Computed values

| crystal | system | theory | remark | result |
|---|---|---|---|---|
| a-Al₂O₃ slab with 7.2 surface OH per nm² | reaction [C6H13S]* + Mo(CO)6 → [C6H13S]Mo(CO)5* + CO at a full inhibitor layer of hexanethiol (bound by HexSH + OH* → C6H13S* + H2O; 4.5 per nm²), supercell area 1.11 nm², p_gas = 10 Pa | transition-state theory on ωB97M-V//r2SCAN+rVV10 | not checked against measurements; from a constrained structure, not a true saddle; one patch of a glass that a learned potential made; the slab has a lower form; with estimated vibrations | E_a(from adsorbed state, 250 °C) in the Arrhenius rate law 3.11 eV; log k (base 10, k in s⁻¹) for the surface reaction from the adsorbed state at 250 °C -17.7; log10 of the reverse rate constant in s⁻¹ at 250 °C -2.9; log10 of the reactive uptake coefficient at 250 °C -30.7 |
| amorphous WO₃ with 4.1 OH/nm² (model of the native oxide on W) | reaction [C4H9S]* + MoCl5 → Cl* + [C4H9S]MoCl4 at a full inhibitor layer of butanethiol (bound by BuSH + OH* → C4H9S* + H2O; 4.1 per nm²), supercell area 1.46 nm², p_gas = 10 Pa | transition-state theory on HSE06-D3(BJ)//r2SCAN+rVV10 | not checked against measurements; a lower path may exist; an unconfirmed saddle; one patch of a glass that a learned potential made; with estimated vibrations | E_a(from adsorbed state, 400 °C) in the Arrhenius rate law 1.06 eV; log k (base 10, k in s⁻¹) for the surface reaction from the adsorbed state at 400 °C 4.6; log10 of the reactive uptake coefficient at 400 °C -7.1 |
| clean molybdenum (110) surface | reaction InCp → In* + C5H5* (InCp = (cyclopentadienyl)indium), supercell area 1.12 nm², p_gas = 10 Pa | transition-state theory on optB88-vdW//r2SCAN+rVV10 | r2SCAN+rVV10 missed its lab check on sticking probabilities; a higher saddle may lie on the way; the adsorbed molecule has a nearly broken bond | E_a(from adsorbed state, 250 °C) in the Arrhenius rate law 0.03 eV; log k (base 10, k in s⁻¹) for the surface reaction from the adsorbed state at 250 °C 12.5 |
| bare C54-TiSi₂(001) slab | reaction Hf(NEtMe)4 → C12H31HfN4* + H* (by C-H scission, with further changes of bonds; Hf(NEtMe)4 = tetrakis(ethylmethylamido)hafnium), supercell area 1.57 nm², p_gas = 10 Pa | transition-state theory on r2SCAN+rVV10 | this method missed its lab check on sticking probabilities; includes a rearrangement of the surface; other bonds change too; the slab has a lower form | E_a(from adsorbed state, 250 °C) in the Arrhenius rate law 1.00 eV; lg(A/s⁻¹) for the forward reaction of the adsorbed reactant, T = 250 °C 11.6; log k (base 10, k in s⁻¹) for the surface reaction from the adsorbed state at 250 °C 2.0 |